First-principles data

Experimentally, LiCdP (half-Heusler, F-43m) has a band gap of 1.3 eV.
Task: estimate the r2SCAN result for hexagonal LiCdP (P6₃mc, no. 186).
Answer: calculated lowest direct bandgap 0.874 eV

Task: estimate the PBEsol result for Heusler FeCo2Ge (Fm-3m) (+1.2% uniaxial strain along [110]).
Answer: frequency of the lowest Γ-point optical mode (negative values denote imaginary frequencies) 199.9 cm-1

Q: What does AM05 give for tetragonal Ti₂Ru₃RhAl₂ (I-4m2, no. 119)?
A: The average volume per atom is 13.6 Å3/atom.

Q: What does r2SCAN give for rhombohedral ordered GeS₀.₂Se₀.₄Te₀.₄ (R3m, no. 160) (ε_biax = +2% in the (0001) plane)?
A: The perpendicular strain ε⊥ along the (0001) normal is -2.608 %.

Task: estimate the B1WC result for rhombohedral Bi₆WO₁₂ (R-3, no. 148) (+3% shear, axes [1-100] and [11-20]).
Answer: calculated lowest direct bandgap 3.650 eV

Task: estimate the HSE06 result for monoclinic ordered In₀.₂₅Al₀.₅Ga₀.₂₅P₀.₅Sb₀.₅ (Pm, no. 6).
Answer: average volume per atom 25.8 Å3/atom

Task: estimate the HSE06 result for RbNaLiP (R3m).
Answer: enthalpy of formation -0.40 eV per atom

Q: What does HSE06 give for trigonal RbGaAsH (P3m1, no. 156)?
A: The calculated lowest direct bandgap is 1.731 eV.

Q: What does PBEsol give for tetragonal Pd₂AuIn (P4/mmm, no. 123)?
A: The θD from the mean sound velocity is 283.2 K.

Task: estimate the PBEsol result for tetragonal BaZnAg₂Ga (I4mm, no. 107).
Answer: enthalpy of formation -0.24 eV per atom

Task: estimate the HSE06 result for tetragonal Co₂AgSi₂ (P4/mbm, no. 127).
Answer: near-Fermi-level density of states (DOS, window half-width ≈ 0.2 eV) 0.209 states/eV per atom

Q: What does r2SCAN give for rhombohedral Rh₄SbAs₃Se₄ (R3, no. 146)?
A: The effective mass of electrons is 0.49 m_0.